diffusion of the pair of substitutional S and a vacancy on Si sites along the (101) twin boundary in MnP-type NiSi
functional: r²SCAN
remark: not checked against measurements
point-defect segregation energy from bulk NiSi (negative if exothermic): -0.19 eV